Task: estimate the DFT-r2SCAN result for the (110) face of Mo-Mn-Ga compound MoMn2Ga (#225) (6.2 Å film) (remark: doubtful).
Answer: mean distance to the nearest neighbour 2.606 Å, distance between the film's outermost nuclei 4.537 Å and shortest distance between two atoms 2.536 Å

Q: What does DFT-PBEsol give for a film, in (100) orientation, of Fe-Pt-Pd compound Fe5Pt5Pd2 (about 12 Å thick (on the ordered crystal's own axes), with Co for the outermost Fe)?
A: The mean distance to the nearest neighbour is 2.534 Å, the height between the outermost atoms is 10.62 Å and the distance from a replaced site to the nearest atom of the rest of the film is 2.337 Å.

Q: What does DFT-r2SCAN give for the (010) face of Ti-Ru-Al compound TiRu6Al5 (#65) (12.7 Å film)?
A: The mean distance to the nearest neighbour is 2.569 Å, the distance between the film's outermost nuclei is 10.55 Å and the shortest distance between two atoms is 2.552 Å.

Task: estimate the DFT-r2SCAN result for the (100) surface of PtPdZn4 (C2/m) (16.2 Å film).
Answer: mean distance to the nearest neighbour 2.645 Å, distance between the film's outermost nuclei 14.76 Å and shortest distance between two atoms 2.607 Å

Task: estimate the DFT-r2SCAN result for the (10-10) face of Fr3OI (#194) (14.1 Å film).
Answer: mean distance to the nearest neighbour 3.119 Å, distance between the film's outermost nuclei 11.71 Å and shortest distance between two atoms 2.848 Å

Task: estimate the DFT-r2SCAN result for the (110) face of Zr-Mn-Rh compound Zr4MnRh3 (#123) (4.6 Å film).
Answer: mean distance to the nearest neighbour 2.520 Å, distance between the film's outermost nuclei 2.490 Å and shortest distance between two atoms 2.348 Å

Task: estimate the DFT-r2SCAN result for the (11-20) face of Rb-K-Bi compound RbK2Bi (#187) (12.4 Å film).
Answer: mean distance to the nearest neighbour 3.599 Å, distance between the film's outermost nuclei 10.16 Å and shortest distance between two atoms 3.401 Å

Task: estimate the DFT-PBEsol result for a film, in (100) orientation, of platinum tin selenide PtSnSe (about 9 Å thick, with Si for the outermost Sn).
Answer: mean distance to the nearest neighbour 2.446 Å, height between the outermost atoms 7.811 Å and distance from a replaced site to the nearest atom of the rest of the film 2.275 Å

Task: estimate the DFT-r2SCAN result for the (110) face of Sr-Cu-Al compound Sr3Cu4Al2 (#12) (16.0 Å film).
Answer: mean distance to the nearest neighbour 2.689 Å, distance between the film's outermost nuclei 15.40 Å and shortest distance between two atoms 2.395 Å

Q: What does DFT-PBEsol give for the (100) face of vanadium aluminum germanide V8AlGe2 (#12) (10.8 Å film)?
A: The mean distance to the nearest neighbour is 2.438 Å, the distance between the film's outermost nuclei is 9.941 Å and the shortest distance between two atoms is 2.277 Å.

Task: estimate the rev-vdW-DF2 result for a two-dimensional crystal of magnesium tin oxide MgSn3O4 (#107) (2 layers).
Answer: mean distance to the nearest neighbour 2.149 Å, height between the outermost atoms 16.55 Å and mean spacing of the layers 9.540 Å

Task: estimate the DFT-PBEsol result for a film, in (110) orientation, of Mn-Au-Cu compound MnAu8Cu2 (about 8 Å thick (on the ordered crystal's own axes), with Hg for the outermost Au).
Answer: mean distance to the nearest neighbour 2.661 Å, height between the outermost atoms 7.548 Å and distance from a replaced site to the nearest atom of the rest of the film 2.804 Å

Q: What does DFT-r2SCAN give for the (11-20) face of palladium nickel germanide Pd2NiGe4 (#166) (9.6 Å film)?
A: The mean distance to the nearest neighbour is 2.409 Å, the distance between the film's outermost nuclei is 8.290 Å and the shortest distance between two atoms is 2.330 Å.

Q: What does DFT-r2SCAN give for the (001) surface of Y3Se2S2 (C2/m) (20.4 Å film)?
A: The mean distance to the nearest neighbour is 2.762 Å, the distance between the film's outermost nuclei is 18.96 Å and the shortest distance between two atoms is 2.674 Å.

Task: estimate the DFT-PBEsol result for the (010) surface of AuSn (Pnma) (10.7 Å film).
Answer: mean distance to the nearest neighbour 2.772 Å, distance between the film's outermost nuclei 8.742 Å and shortest distance between two atoms 2.761 Å

Q: What does DFT-r2SCAN give for the (110) face of eta-manganese(II) nitride (7.9 Å film) (remark: not the ground state)?
A: The mean distance to the nearest neighbour is 1.984 Å, the distance between the film's outermost nuclei is 6.325 Å and the shortest distance between two atoms is 1.948 Å.

Task: estimate the DFT-PBEsol result for the (100) face of UFe2CSi (#63) (7.3 Å film).
Answer: mean distance to the nearest neighbour 2.014 Å, distance between the film's outermost nuclei 6.021 Å and shortest distance between two atoms 1.732 Å

Task: estimate the DFT-PBEsol result for the (110) face of U-Ni-In compound UNi2In (#225) (4.5 Å film).
Answer: mean distance to the nearest neighbour 2.547 Å, distance between the film's outermost nuclei 2.397 Å and shortest distance between two atoms 2.499 Å

Q: What does DFT-r2SCAN give for the (11-20) face of tantalum titanium silicide TaTiSi2 (#166) (5.4 Å film)?
A: The mean distance to the nearest neighbour is 2.493 Å, the distance between the film's outermost nuclei is 3.986 Å and the shortest distance between two atoms is 2.399 Å.

Q: What does DFT-PBEsol give for the (10-10) face of titanium chromium arsenide TiCrAs (#189) (22.7 Å film)?
A: The mean distance to the nearest neighbour is 2.454 Å, the distance between the film's outermost nuclei is 21.15 Å and the shortest distance between two atoms is 2.332 Å.

Task: estimate the DFT-PBEsol result for a film, in (110) orientation, of Hf-Ru-Rh compound Hf5RuRh4 (about 9 Å thick, with Co for the outermost Rh).
Answer: mean distance to the nearest neighbour 2.615 Å, height between the outermost atoms 6.864 Å and distance from a replaced site to the nearest atom of the rest of the film 2.460 Å

Q: What does DFT-PBEsol give for the (10-11) face of iron rhodium silicide FeRh4Si2 (#166) (3.5 Å film)?
A: The mean distance to the nearest neighbour is 2.356 Å, the distance between the film's outermost nuclei is 2.689 Å and the shortest distance between two atoms is 2.332 Å.

Q: What does DFT-r2SCAN give for the (10-11) surface of Y2N (R-3m) (8.9 Å film)?
A: The mean distance to the nearest neighbour is 2.369 Å, the distance between the film's outermost nuclei is 7.493 Å and the shortest distance between two atoms is 2.313 Å.

Q: What does DFT-r2SCAN give for the (10-10) surface of MgLaPd (P-62m) (19.8 Å film)?
A: The mean distance to the nearest neighbour is 2.893 Å, the distance between the film's outermost nuclei is 18.70 Å and the shortest distance between two atoms is 2.708 Å.

Task: estimate the DFT-r2SCAN result for the (110) face of Ni-Cu compound Ni5Cu (#123) (3.5 Å film).
Answer: mean distance to the nearest neighbour 2.369 Å, distance between the film's outermost nuclei 1.743 Å and shortest distance between two atoms 2.351 Å

Task: estimate the DFT-r2SCAN result for the (010) face of Ti-Al compound TiAl5 (#65) (12.5 Å film).
Answer: mean distance to the nearest neighbour 2.760 Å, distance between the film's outermost nuclei 10.27 Å and shortest distance between two atoms 2.760 Å

Task: estimate the DFT-r2SCAN result for the (010) surface of BiSeI (Pnma) (8.5 Å film).
Answer: mean distance to the nearest neighbour 2.773 Å, distance between the film's outermost nuclei 7.137 Å and shortest distance between two atoms 2.656 Å

Q: What does DFT-r2SCAN give for the (010) face of Ca-La-Ir compound Ca2LaIr (#62) (9.6 Å film)?
A: The mean distance to the nearest neighbour is 2.859 Å, the distance between the film's outermost nuclei is 8.121 Å and the shortest distance between two atoms is 2.706 Å.

Task: estimate the DFT-r2SCAN result for the (10-10) surface of CoNi3 (R-3m) (5.6 Å film).
Answer: mean distance to the nearest neighbour 2.392 Å, distance between the film's outermost nuclei 4.803 Å and shortest distance between two atoms 2.360 Å

Q: What does DFT-PBEsol give for the (100) face of V-Cr-Mn compound VCr2Mn (#139) (10.0 Å film)?
A: The mean distance to the nearest neighbour is 2.372 Å, the distance between the film's outermost nuclei is 8.027 Å and the shortest distance between two atoms is 2.284 Å.

Task: estimate the DFT-PBEsol result for a film, in (101) orientation, of Ta-W-Ru compound Ta3WRu2 (about 9 Å thick ({310} on the underlying cubic axes), with Co for the outermost Ru).
Answer: mean distance to the nearest neighbour 2.595 Å, height between the outermost atoms 7.647 Å and distance from a replaced site to the nearest atom of the rest of the film 2.438 Å

Task: estimate the DFT-HSE06 result for the (010) surface of Pb3CdSSe3 (Cm) (6.3 Å film).
Answer: mean distance to the nearest neighbour 2.660 Å, distance between the film's outermost nuclei 4.466 Å and shortest distance between two atoms 2.484 Å